Calculated properties

hydroxylated m-HfO2(-111) slab with 2.3 singly coordinated and 2.3 bridge-bonded OH groups per nm² of surface, Cl atom (bonded to H, and to Hf of the surface; donating an H bond to O) of intact adsorbed HCl, areal coverage of 0.76 per square nanometer; r2SCAN+rVV10 (remark: at best metastable, as a reacted form is lower); Cl–H bond length 1.32 angstrom; distance from adsorbate Cl to the bonded surface Hf atom 3.02 angstrom; H···O hydrogen-bond length (as donor) 1.93 angstrom; height above the topmost non-hydrogen atom of the adsorbate-free surface 1.0 angstrom
amorphous InGaZnO_x (In/Ga/Zn molar ratio 2/2/1), Zn atom (bonded to 4 O; 3.46 Å from the defect) at interstitial H (charge -1; as H on metal; nearest metals Zn at 1.7 Å, Ga at 1.7 Å, Ga at 3.1 Å, Ga at 3.4 Å and Zn at 3.5 Å); DFT-r2SCAN (remark: not checked against measurements; a learned potential made the glass; usually not the lowest form at this charge; without the cell's charged background, about 0.2 eV higher per unit of positive charge; with the core hole its sign may differ); initial-state Zn 1s core-level binding energy shift relative to the Zn average in the defect-free film 0.42 eV; Zn 1s binding energy shift in the initial-state approximation, relative to the same atom without the defect 0.27 eV
beta-silicon nitride, C_N-V_N pair, charge 0, on the N site with 3 Si at 1.73 Å and the N site with 3 Si at 1.73 to 1.74 Å, atom: N with 3 Si at 1.70 to 1.75 Å, 2.9 Å from the defect; PBEsol ΔSCF on r2SCAN geometries (remark: such values missed their lab check); nitrogen 1s core-electron binding energy minus its value at the same site in the defect-free lattice 0.21 eV; N 1s XPS chemical shift vs. the mean of all nitrogen sites in the defect-free crystal 0.31 eV
gas-phase dissociative ionization e⁻ + TeCl(NMe2) → TeCl⁺ + NMe2 + 2 e⁻; CCSD(T)//ωB97X-D3(BJ) (remark: not checked against measurements); minimum energy thermochemically required for the reaction at 0 K 10.88 eV
3C-silicon carbide, Zn_Si, neutral charge state, spin moment 2 μB, defect density 1×10²⁰ cm⁻³, within the RTA at 300 K; PBEsol (partly with r2SCAN force constants) + T-matrix and Boltzmann transport (remark: the same calculation in r2SCAN missed its lab check; leaves out scattering by the defect's spin or reorientation; may not be converged in the phonon mesh; rough, as its spin state depends on the k-points); ν at 50% cumulative κL 2.0 THz; phonon mean free path (MFP) at which cumulative κ reaches 50% of the total 1300 nm
amorphous SiO2 with 4.1 OH per nm², reaction O-H* + Si(nPr)(OMe)3 → O-Si(nPr)(OMe)2* + MeOH (first ligand exchange), 1.45 nm² cell; ωB97M-V//r2SCAN+rVV10 with a CCSD(T) cluster correction (remark: not checked against measurements; one patch of a glass that a learned potential made); adsorption energy of the reactant before it reacts (negative values mean binding) -1.47 eV; reaction energy with both reactants and products at infinite separation -0.96 eV; energy of the adsorbed products relative to the separated reactants, before desorption -1.45 eV; desorption energy of the gaseous product 0.50 eV
HfO2-on-SiO2 dielectric stack on the (001) surface of silicon, O atom (bonded to 2 Si at 1.63 Å with an angle of 135°; 2.9 Å into the amorphous SiO2 from the Si/SiO2 interface at the channel's upper face) in a stack; r2SCAN ΔSCF on HSE06 geometries (remark: atoms' shifts narrowly missed their lab check; one small model of the interface); O 1s binding energy minus its mean inside the amorphous SiO2 on the top side of the channel 0.01 eV
solid Zr(C13H14)Br2 (C13H14 has SMILES CC(C)(c1ccc[cH-]1)c1ccc[cH-]1), molecular crystal, space group P21/m, 2 formula units per primitive cell; r2SCAN+rVV10//rev-vdW-DF2 (remark: the same calculation in rev-vdW-DF2 missed its lab check on differences between like compounds); vibrationless sublimation energy Δ_subE at 0 K 127.6 kJ mol⁻¹; enthalpy change on sublimation at 298 K 123.6 kJ mol⁻¹
water attack on the SiN_x model cluster Si(NH2)2F-NHSiH3 in the aqueous phase with rupture of the Si–N bond, 4 additional explicit water molecules, pure water, associative mechanism; ωB97M-V/SMD//B3LYP-D4 (remark: this method missed its lab check); Gibbs energy change ΔG for forming the prereaction complex from the separated reactants at 25 °C 19.6 kJ mol⁻¹; first transition-state free energy referenced to the reactants at infinite separation (silicon–oxygen bond formation, 25 °C) 38.5 kJ mol⁻¹; relative Gibbs energy of intermediate 1 (adduct, 25 °C, separated reactants = 0) 33.2 kJ mol⁻¹; G_rel of intermediate 2 (adduct, 25 °C, reference: reactants at infinite separation) 59.3 kJ mol⁻¹; G_rel of the 3rd intermediate (adduct, T = 25 °C, zero at isolated reactants) -22.6 kJ mol⁻¹; Gibbs free energy change at 25 °C from the separated reactants to transition state 4 (H-transfer step) 34.7 kJ mol⁻¹
Ge (germanium), F_i-H_i pair, at the measured lattice, charge 0, atom: F with 1 Ge at 1.90 Å, part of the defect; PBEsol ΔSCF on r2SCAN geometries (remark: such values missed their lab check, which had only other elements; one k-point can split like atoms by about 0.3 eV); F 1s core-level shift with respect to the fluorine interstitial in the -1 charge state 1.59 eV
the reaction CH2CHCHCH2O* + O* → CH2CHCCH2O* + OH* on Ru(10-15); optB88-vdW//rev-vdW-DF2 (remark: not checked against measurements); ΔE_rxn (species adsorbed separately) 0.46 eV
amorphous InGaZnO_x (In/Ga/Zn molar ratio 1/1/2), O atom (neighbours Zn at 1.95 Å (which has 4 O), In at 2.18 Å (6 O), In at 2.20 Å (4 O), In at 2.23 Å (5 O); 2.85 Å from the defect) at an O vacancy holding two H (charge 0; as two H on metals; the missing O was bonded to 2 In and 2 Zn; nearest metals Zn at 1.8 Å, In at 2.2 Å, In at 2.4 Å, Zn at 3.0 Å and Ga at 3.4 Å); HSE06 on r2SCAN geometries (remark: such values missed their lab check; a learned potential made the glass); ¹⁷O quadrupole coupling constant (C_Q) 1.79 MHz; quadrupolar asymmetry parameter ηQ 0.47
CaGa4 (I4/mmm), geometry optimized at the r²SCAN level; r2SCAN with spin–orbit coupling + Boltzmann transport with a constant mean free path (remark: the same calculation in r2SCAN missed its lab check; so anisotropic that a polycrystal's value can lie far from the mean); weak-field ordinary Hall coefficient at 295 K with the magnetic field along the a axis 4.25 ×10⁻¹⁰ m³/C; weak-field ordinary Hall constant at 295 K for a c-axis field (positive if hole-like) 7.87 ×10⁻¹⁰ m³/C; direction-averaged ordinary low-field Hall coefficient RH at 295 K (negative for electrons) 5.46 ×10⁻¹⁰ m³/C
isolated system of one neutral neon atom and one neutral platinum atom, lowest-energy electronic solution found, classical scattering integral over the repulsive part of the pair potential, Ne impact on Pt at rest, energy as E_lab; scalar-relativistic r2SCAN (remark: not checked against measurements); Sn at 110 eV 63.9 eV Å²; Sn at 331 eV 118 eV Å²; Sn at 1103 eV 204 eV Å²; Sn at 3310 eV 304 eV Å²
the reaction CH2C* → CH2* + C* on Ir(111); harmonic transition-state theory on RPBE//rev-vdW-DF2 (remark: further bonds break past the saddle); log10(kf/s⁻¹) at 200 °C -6.8; log10(kf/s⁻¹) at 300 °C -3.3; log10(kf/s⁻¹) at 400 °C -0.8; log10(k_rev/s⁻¹) at 300 °C, per site at unit coverages 2.6
amorphous Al2O3 with 7.2×10¹⁴ OH/cm², reaction SiMe2(tBu)(NMe2) → SiMe2(tBu)* + NMe2* (SiMe2(tBu)(NMe2) = (tert-butyl)(dimethylamino)dimethylsilane), A = 1.11 nm², P = 10 Pa; transition-state theory on r2SCAN+rVV10 (remark: this method missed its lab check on sticking probabilities; a lower path may exist; one patch of a glass that a learned potential made; other bonds change too; the slab has a lower form; with estimated vibrations); log10(r_net / s⁻¹) per site at 150 °C, competing reactions neglected -18.0; log10(r_net / s⁻¹) per site at 250 °C, competing reactions neglected -15.3; log10(r_net / s⁻¹) per site at 350 °C, competing reactions neglected -13.5; log10(r_net / s⁻¹) per site at 450 °C, competing reactions neglected -12.2